Crystal & Symmetry & Method & Remark & Directionally averaged hole effective mass (harmonic mean) [m₀] \\
\hline
Ba$_3$GeS$_3$O$_2$ & Cmm2, #35 & GGA-PBEsol & doubtful & 0.676 \\